Calculated properties

Mo(110)-(2×1) with 0.5 ML of O in threefold hollow sites, surface Mo atom (bonded to O and 10 Mo, and to N and C of the adsorbate; 1.1 Å below the adsorbate-free surface's top heavy atom) beside reacted imidazole (split into C3H3N2 (on Mo) and H (on Mo)), coverage 0.89 per nm² by r2SCAN on r2SCAN+rVV10 geometries (remark: other products may be lower) => Bader charge of Mo (ground state) 0.57 e, Bader charge of Mo (with the core hole, counting its charge) 0.13 e